{"formula": "VBrCl", "sg": "Cm", "case": "at a pressure of 1 GPa", "xc": "PBE+D3(BJ)", "V/N [Å³ per atom]": 21.4}